First-principles data

- Ru1 Si1 in Pnma, no. 62, lattice parameters set to PtSi values: HSE (remark: without LO-TO splitting) highest phonon wavenumber at q = 0 (without LO–TO splitting) 310 1/cm
- full-Heusler VMn₂Si, at p = 7.5 GPa: r²SCAN (remark: without LO-TO splitting) highest phonon wavenumber at q = 0 (without LO–TO splitting) 397 1/cm